First-principles data

r2SCAN+rVV10 run on HgPd2Sc (Fm-3m, No. 225), (110) face finished: electron work function = 4.2 eV
PBE run on Ba2As (P-3m1, No. 164), (01-12) face finished: electron work function = 2.2 eV